{"formula": "monoclinic Ba3V4O13", "sg": "C2/c, No. 15", "case": "Br substitutional on O (Br(O)) (site 1 of 7), 1 in 26", "xc": "PBEsol", "energy of substitution [eV]": 3.97}
{"formula": "Zr3AlN", "case": "film, in (110) orientation,, about 10 Å thick, with Ga for the outermost Al", "xc": "PBEsol", "mean density of states in a window of roughly ±0.2 eV centred on EF [states/eV per atom]": 0.880}
{"formula": "hexagonal MgPd3Au3(10-11) surface", "sg": "P6_3/m, No. 176", "case": "7.6 Å film", "xc": "WC", "mean density of states in a window of roughly ±0.2 eV centred on EF [states/eV per atom]": 0.340}
{"formula": "trigonal RuRh2Ga3", "sg": "P-3m1, No. 164", "case": "neutral Ga monovacancy (V(Ga)) (next to 7 Rh and 1 Ru), 36-atom cell, from the pure elements", "xc": "HSE06", "remark": "doubtful: it includes the strain energy of another functional's geometry", "formation energy [eV]": 2.78}
{"formula": "monoclinic WHfS4", "sg": "C2/m, No. 12", "xc": "LDA", "mean density of states in a window of roughly ±0.4 eV centred on EF [states/eV per atom]": 0.496}
{"formula": "orthorhombic NbW2Mo4", "sg": "Fmmm, No. 69", "xc": "PBEsol", "remark": "without LO-TO splitting", "highest Γ-point phonon frequency [cm-1]": 257}
{"formula": "Sc3Pt2Sn3", "sg": "P-62m", "case": "(10-10) surface, 6.4 Å film", "xc": "PET-OMat-S (machine-learned potential)", "surface energy [J m-2]": 1.28}
{"formula": "Heusler MnFe2Al", "xc": "PBEsol", "remark": "not the ground state", "mean density of states in a window of roughly ±0.4 eV centred on EF [states/eV per atom]": 0.900, "degree of spin polarisation around EF [%]": 70.80, "max. atomic spin moment ms [μ_B]": 2.175}
{"formula": "monoclinic Nb4Au(001) surface", "sg": "C2/m, No. 12", "case": "16.2 Å film", "xc": "PBEsol", "surface energy [J m-2]": 2.40}
{"formula": "monoclinic Hg3STe2", "sg": "C2, No. 5", "case": "Sb substitutional on Te (Sb(Te)), 1 in 8", "xc": "PBEsol", "energy of substitution [eV]": 0.73}
{"formula": "monoclinic Cd2ZnS2Te(010) surface", "sg": "Cm, No. 8", "case": "8.3 Å film", "xc": "PBEsol", "conduction band minimum below the vacuum level [eV]": 3.95}
{"formula": "ZnCd4S4Se", "sg": "P1", "xc": "WC", "remark": "doubtful: it includes the strain energy of another functional's geometry", "E_form [eV atom⁻¹]": -0.64}
{"formula": "orthorhombic Y2IrNi3Ga4", "sg": "C222, No. 21", "xc": "HSE06", "mean density of states in a window of roughly ±0.4 eV centred on EF [states/eV per atom]": 0.462}
{"formula": "triclinic CuV2O6(110) surface", "sg": "P-1, No. 2", "case": "12.8 Å film", "xc": "HSE06", "conduction band minimum below the vacuum level [eV]": 6.06}
{"formula": "MoRu4Ni3", "sg": "Pmm2", "xc": "HSE06", "bulk modulus K [GPa]": 287}
{"formula": "monoclinic Hf2RuSi2", "sg": "C2/m, No. 12", "xc": "vdW-DF3-opt2", "mean density of states in a window of roughly ±0.4 eV centred on EF [states/eV per atom]": 0.493}